DFT results

According to EAM (force field), D022 TiAl3 (-1.6% [110] uniaxial strain) (remark: doubtful: it relaxed to a cell whose proportions differ from the given one's by over 8%) has an energy relative to the unstrained structure of 1.046 meV atom⁻¹ and a uniaxial stress (tension positive) of -1.274 GPa. At the PET-MAD-S 1.6 (machine-learned potential) level, Hf3TiVN5 in Imm2 (+1% uniaxial strain along [010]) shows an energy relative to the unstrained structure of 1.553 meV atom⁻¹ and a uniaxial stress (tension positive) of 4.744 GPa. At the PET-OMat-S (machine-learned potential) level, δ′-Ti2N (-1.5% isotropic strain within the (100) plane) shows an energy relative to the unstrained structure of 6.454 meV atom⁻¹ and a mean in-plane stress (negative in compression) of -5.537 GPa. At the PET-OMat-S (machine-learned potential) level, MnFeGe2 in P21, no. 4 (-1.6% [100] uniaxial strain) shows an energy relative to the unstrained structure of 1.913 meV atom⁻¹ and a uniaxial stress (tension positive) of -2.950 GPa.